First-principles data

hybrid DFT (HSE06) gives BeZnCd2S2Se2 (Pm) (remark: doubtful: it includes the strain energy of another functional's geometry) an energy relative to the composition-weighted average of BeCdSSe and ZnCdSSe in their Pmc21 forms of 10.44 meV per atom.